| Formula | Space group | Case | Functional | Remark | Result |
|---|---|---|---|---|---|
| Al5As3InP3 | P3m1 | (0001)-plane biaxial strain: -3% | r2SCAN | - | volume per atom 22 Å^3/atom |
| C2Sc2Ti | C2/c | - | MACE-MPA-0 (machine-learned potential) | - | lowest optical-branch frequency at the BZ center (negative for an imaginary mode) 131.2 1/cm |
| ordered Sn0.75Ge0.25O2 | R-3 | - | PBEsol | - | volume per atom 11 Å^3/atom |
| Zn3MoN4 | Pmn21 | - | r²SCAN0 | - | calculated E_g 4.3 eV |
| AuCuZr2 | P4/mmm | - | HSE06 | - | ΔE_f -0.3 eV/atom |
| BeCd2ZnS4 | R3m | -1.2% uniaxial strain along [11-20] | PET-OMAD-S+D3(BJ) (machine-learned potential) | - | volume per atom 20 Å^3/atom |
| Be5Pt | F-43m | under +3.38% shear between [001] and [110] | PBEsol | - | strain-induced change in total energy 5.136 meV atom⁻¹; shear stress 5.543 GPa |
| Li2Pt3 | P-3m1 | in the Pt3Ag2 lattice | PBEsol | - | DOS near E_F (about ±0.2 eV) 0.468 states/eV per atom; ħω_p (directional average) 6.808 eV; free-carrier plasma energy in the ab plane 8.316 eV; free-carrier plasma energy in the c direction 0.855 eV; direction-averaged resistivity scaling figure of merit (ρ_0λ) 9.440 10⁻¹⁶ Ω m²; basal-plane ρλ 6.343 10⁻¹⁶ Ω m² |
| Rb2LuSbTe4 | P2/m | - | PBEsol | - | compression modulus 30 GPa |
| As2Co | P2_1/c | - | PBEsol | without LO-TO splitting | ω_max(Γ) 332 1/cm |
| ordered HgS0.25Se0.25Te0.5 | P3m1 | - | HSE06 | - | ΔE_f -0.2 eV/atom |
| NbNi | P4/mmm | - | vdW-DF3-opt2 | - | volume per atom 14 Å^3/atom |